Within optB88-vdW//rev-vdW-DF2, CH3CHOH adsorbed on Mo(110) with an Cl precoverage of 8.9 nm⁻² (1.12 nm² cell) (remark: the same calculation in rev-vdW-DF2 missed its lab check on clean surfaces; the layer rearranges into a higher form than its reference, and a lower one may exist; an adsorbed state may be short-lived) is found to have a reaction energy to form it from the gases CH4, H2O and H2 of 2.85 eV and a weakening of adsorption relative to the clean surface (positive if weaker) of 1.88 eV.
Within HISS, a V_O defect in the vicinity of the interface between HfO2/SiO2 and Si0.75Ge0.25(001) coherently strained to Si (2.8 Å into the amorphous SiO2 from interface 1, the upper (001) face of Si0.75Ge0.25 against SiO2, at a site bonded to 2 Si, Fermi level at the VBM of Si0.75Ge0.25, against O2 molecules) (remark: one site in one model; not checked against measurements) is found to have a formation energy, charge state 0 of 6.64 eV.
SiOC(CH3)(CHC(CH3)(O)) adsorbed at the Co/Si-terminated (110) face of CoSi2 was studied in rev-vdW-DF2 (remark: this method missed its lab check), where its formation energy relative to CH4(g), H2O(g), SiH4(g) and H2(g) equals 3.58 eV.
Within HSE06, a near-interface C_Si defect in SiO2/4H-SiC(11-20) (4.8 Å into the amorphous SiO2 from interface 2, at a site bonded to 4 O, Fermi level at the VBM of 4H-SiC, against graphite and Si) (remark: one site in one model; not checked against measurements) is found to have a formation energy, charge state 0 of 6.12 eV.